1. Sc2CoSi2 (space group Pbam): r2SCAN + SOC magnetocrystalline anisotropy energy per unit volume 0.15 MJ/m³, magnetic anisotropy energy (MAE) 0.076 meV per magnetic atom
2. tetragonal SnMnSr (space group P4/nmm, tetragonal): r2SCAN + SOC Mn orbital moment for magnetization along the c axis 0.024 μ_B, μ_orb of Mn (spins ∥ a) 0.017 μ_B
3. Nb₂CS₂ contact to monolayer PbI₂: r2SCAN+rVV10 with HSE06 band edges (remark: this method failed a lab check: a barrier's change between two contacts, against spectra) φ_Bn 1.45 eV
4. CaZrAu2Ga2 (space group P-6m2), 197Au Mössbauer spectrum: r²SCAN Au Mössbauer ΔE_Q 4.18 mm/s, V_zz(Au) 39.4 ×10²¹ V/m², gold electric field gradient (EFG) asymmetry parameter 0.00